Computed values

manganese titanium sulfide (Mn₂TiS₄) (space group Cm), (010) surface plane, 4.8 Å slab
functional: LDA
vacuum work function: 5.40 eV

Ge2 Hf1 O8 Zr1 (space group Pm), Sb replacing Ge (Sb_Ge) (site 2 of 2), 1 of 8 replaced
functional: r2SCAN
cell length a: 4.645 Å
b-axis length: 3.104 Å
lattice parameter c: 9.353 Å
⟨d⟩ from the doped site to its 6 NNs: 2.057 Å
change in average atomic volume: 2.206 %

scandium zirconium titanium phosphide (ScZrTi₂P₂) (space group I4mm), (100) surface plane, 5.5 Å slab
functional: HSE12s
mean density of states in a window of roughly ±0.2 eV centred on EF: 0.829 states/eV per atom

SrCO3 (space group Imm2), neutral O vacancy (4-fold site), 30-atom cell, from the pure elements
functional: HSE06
defect formation enthalpy ΔHf: 4.76 eV

Cs2In2As2S, (110) film, about 12 Å thick (on the ordered crystal's own axes), with K for the outermost Cs
functional: PBEsol
mean nearest-neighbor separation: 2.764 Å
thickness between the outermost atoms: 11.17 Å
substituent–host NN distance in the slab: 3.098 Å

Pb3 S2 Se4 Sn3 (101̄0) surface (space group P3̄m1), 10.9 Å slab
functional: HISS
ionisation energy: 4.97 eV

silver tin selenide (Ag₃SnSe₃) (space group R3̄), neutral Sn-on-Ag antisite (Sn_Ag), 28 atoms/cell
functional: PBEsol
mean density of states in a window of roughly ±0.4 eV centred on EF: 0.210 states/eV per atom

ZrFeH (space group Pmma)
functional: PBEsol
mean density of states in a window of roughly ±0.4 eV centred on EF: 0.551 states/eV per atom
electron spin polarization in an energy window around EF: 17.20 %
shear modulus (VRH average): 60.94 GPa
aggregate Young's modulus Y (VRH): 162.2 GPa
maximum local spin moment: 1.043 μB
νH: 0.331

Br1 Cs1 O4 (space group I4₁/amd), neutral O-site vacancy (V_O), 24-atom simulation cell, with respect to the elemental phases
functional: TM
defect formation enthalpy ΔHf: -0.48 eV

tantalum cobalt phosphide (Ta₄CoP) (space group P4/mcc), As replacing P (As_P), 1 of 4 replaced
functional: PBEsol
mean density of states in a window of roughly ±0.4 eV centred on EF: 0.714 states/eV per atom

Rh-Co-Zn-Al compound RhCoZnAl (space group F4̄3m), (110) surface plane, 6.2 Å slab
functional: PBEsol
vacuum work function: 4.83 eV

magnesium zinc nitride (Mg₂ZnN₂) (space group I4/mmm), (110) surface plane, 11.1 Å slab
functional: rev-vdW-DF2
computed minimum direct band gap: 1.005 eV

Rh1 Sb1 Se4, 2D slab
functional: WC
ionisation energy: 5.59 eV

ilmenite-type MgSiO₃, Cr replacing Mg (Cr_Mg), 1 of 8 replaced
functional: PBEsol+DMFT
maximum dynamically screened moment of a d shell in the paramagnetic state: 3.889 μB
maximum equal-time d-shell moment: 3.930 μB

Al4 As2 P1 Sb1 (space group I4̄)
functional: PET-OMat-S (machine-learned potential)
formation energy per atom: -0.41 eV per atom

C4 Ge4 Pb1 Si6 Sn1 (space group Amm2)
functional: PBEsol
mean density of states in a window of roughly ±0.4 eV centred on EF: 0.252 states/eV per atom
alloy formation enthalpy from the Fmm2 parent compounds SnSi₃C₂Ge₂ and PbSi₃C₂Ge₂: 1.679 meV/atom

Ba2 O6 Sr1 Te1 (space group R3̄)
functional: PBE0
computed maximum gap around the Fermi energy: 6.014 eV
computed energy gap between occupied and unoccupied states: 6.014 eV

Y-Rh-Sn compound Y₃Rh₂Sn (space group P4/mmm)
functional: PBEsol
bulk modulus B0: 91 GPa

silver indium selenide (AgInSe₂) (space group R3̄m), Mn replacing Ag (Mn_Ag), x_Mn = 14.3%
functional: PBEsol
remark: doubtful: the moment doesn't fit the electron count, so bands are partly filled on this k-mesh
mean density of states in a window of roughly ±0.4 eV centred on EF: 0.280 states/eV per atom
electron spin polarization in an energy window around EF: 15.73 %
total spin magnetic moment of the cell: 4.704 μB
maximum local spin moment: 4.226 μB

Sb6 Se1 Te8 (space group C2/m), 2D slab, 1-layer slab
functional: PET-OMat-S+D3(BJ) (machine-learned potential)
formation energy per atom: -0.07 eV per atom

TaCo2B4 (space group Immm), (001) surface, 12.4 Å film
functional: LDA
remark: doubtful: it includes the strain energy of another functional's geometry
specific surface energy: 3.05 J m⁻²

CoI3 (space group C2/m), sheet, 3 layers
functional: rVV10
remark: doubtful
directionally averaged hole effective mass (harmonic mean): 2.482 m_e

lanthanum platinum germanide (La₂PtGe₃) (space group Pmm2), Ca replacing La (Ca_La) (next to 8 Ge and 4 Pt), 1 of 8 replaced
functional: r2SCAN
mean density of states in a window of roughly ±0.4 eV centred on EF: 0.393 states/eV per atom

Ta-W compound Ta₄W₃ (space group I4/mmm)
functional: HISS
mean density of states in a window of roughly ±0.4 eV centred on EF: 0.693 states/eV per atom

Ni1 O1 Te1 (space group P4/nmm), N replacing O (N_O), x_N = 25%
functional: r2SCAN+SOC
mean density of states in a window of roughly ±0.4 eV centred on EF: 0.654 states/eV per atom

Nb-Mo compound Nb₂Mo₃ (space group P4/mmm), neutral H interstitial (Hᵢ), 40 atoms/cell
functional: r2SCAN
mean density of states in a window of roughly ±0.4 eV centred on EF: 0.551 states/eV per atom

N2 Nb1 O4 Sr2 Ta1 (space group I4)
functional: LDA
volume per atom: 12.7 A^3/atom

B2 RuAl (space group Pm3̄m), Y replacing Ru (Y_Ru), 1 of 16 replaced
functional: PET-MAD-S 1.6 (machine-learned potential)
substitution energy E_sub: 1.49 eV

calcium vanadium oxide (Ca₂VO₄) (space group Pbam), (010) surface plane, 4.6 Å slab
functional: r2SCAN
EA: 1.51 eV

Sc-Ni-Ag compound ScNi₂Ag (space group P4/mmm), Lu replacing Sc (Lu_Sc), x_Lu = 12.5%
functional: rev-vdW-DF2
remark: doubtful: differences from other cells or methods may come from unequal k-meshes, smearings or other settings
mean density of states in a window of roughly ±0.4 eV centred on EF: 0.422 states/eV per atom

silver tin antimonide (Ag₄SnSb) (space group P4/mmm)
functional: HSE06
computed VBM–CBM gap: 0.00 eV

Sr-Pd compound Sr₂Pd (space group I4/mcm), (101) surface plane, 5.1 Å slab
functional: r2SCAN
specific surface energy: 0.46 J m⁻²